crystal & system & method & remark & result \\
\hline
amorphous Ga-Zn oxide (Ga:Zn = 1:5) & Zn atom (with a share of the trapped electrons; neighbours O at 1.92, 1.99 and 2.26 Å; nearest metal Zn at 2.49 Å; 3.47 Å from the defect) at interstitial H (charge -1; as a hydroxyl; nearest metals Zn at 2.4 Å, Zn at 2.4 Å, Zn at 2.5 Å, Ga at 2.6 Å and Zn at 2.8 Å) & HSE06 on r2SCAN geometries & such values missed their lab check; a learned potential made the glass; metals trap two of the electrons, and in HSE06 such forms are almost never as stable as charge +1 & ⁶⁷Zn quadrupole coupling C_Q (eQV_zz/h) 33.0 MHz; quadrupolar asymmetry parameter ηQ 0.36 \\
amorphous In-Zn oxide (In:Zn = 1:3) & Zn atom (bonded to 4 O; 3.87 Å from the defect) at an O vacancy with one H 2.4 Å away (charge -1; as H on metal; the missing O was bonded to 1 In and 3 Zn; the metals nearest to the vacant site are In at 1.7 Å, Zn at 1.8 Å, Zn at 2.0 Å, Zn at 2.3 Å and In at 3.3 Å) & r2SCAN & such values missed their lab check; a learned potential made the glass; it may ionize in a larger cell; metals trap two of the electrons, and in HSE06 such forms are almost never as stable as charge +1 & ⁶⁷Zn quadrupole coupling C_Q (eQV_zz/h) 14.9 MHz; quadrupolar asymmetry parameter ηQ 0.75 \\
amorphous In-Ga-Zn oxide (In:Ga:Zn = 1:3:6) & Zn atom (bonded to 4 O; 3.52 Å from the defect) at interstitial H (charge +1; as a hydroxyl; nearest metals Zn at 2.2 Å, Zn at 2.4 Å, Ga at 2.4 Å, In at 2.7 Å and Zn at 2.8 Å) & r2SCAN & such values missed their lab check; a learned potential made the glass & ⁶⁷Zn quadrupole coupling C_Q (eQV_zz/h) -30.3 MHz; quadrupolar asymmetry parameter ηQ 0.53 \\
amorphous ternary oxide containing indium and zinc in a mole ratio of 1 to 2 & Zn atom (bonded to 3 O; to 4 O without the defect; 1.83 Å from the defect) at an O vacancy holding one H (charge -1; as H on metal; the missing O was bonded to 4 Zn; nearest metals Zn at 1.6 Å, Zn at 1.6 Å, Zn at 1.8 Å, Zn at 2.1 Å and Zn at 3.3 Å) & LAK on r2SCAN geometries & such values missed their lab check; a learned potential made the glass; it may ionize in a larger cell; metals trap two of the electrons, and in HSE06 such forms are almost never as stable as charge +1 & ⁶⁷Zn quadrupole coupling C_Q (eQV_zz/h) -17.1 MHz \\
amorphous In-Zn oxide (In:Zn = 1:5) & Zn atom (bonded to 4 O at 1.93 to 2.10 Å), defect-free, quenched sample 6 & HSE06 on r2SCAN geometries & such values missed their lab check; a learned potential made the glass & ⁶⁷Zn quadrupole coupling C_Q (eQV_zz/h) -24.6 MHz \\
amorphous Ga-Zn oxide (Ga:Zn = 2:1) & Zn atom (bonded to 4 O and 1 H; to 4 O without the defect; 1.98 Å from the defect) at an O vacancy with one H 3.5 Å away (charge -1; as H on metal; the missing O was bonded to 2 Ga and 1 Zn; the metals nearest to the vacant site are Ga at 1.3 Å, Ga at 1.8 Å, Zn at 2.1 Å, Ga at 3.2 Å and Ga at 3.5 Å) & r2SCAN & such values missed their lab check; a learned potential made the glass; metals trap two of the electrons; the sign means little, as η is near 1 & ⁶⁷Zn quadrupole coupling C_Q (eQV_zz/h) 16.5 MHz; quadrupolar asymmetry parameter ηQ 0.96 \\
amorphous ternary oxide containing gallium and zinc in a mole ratio of 1 to 2 & Zn atom (bonded to 4 O; 3.96 Å from the defect) at an O vacancy holding one H (charge -1; as H on metal; the missing O was bonded to 1 Ga and 3 Zn; nearest metals Ga at 1.7 Å, Zn at 1.9 Å, Zn at 2.1 Å, Zn at 2.3 Å and Ga at 3.5 Å) & HSE06 on r2SCAN geometries & such values missed their lab check; a learned potential made the glass; metals trap two of the electrons, and in HSE06 such forms are almost never as stable as charge +1 & ⁶⁷Zn quadrupole coupling C_Q (eQV_zz/h) 15.6 MHz \\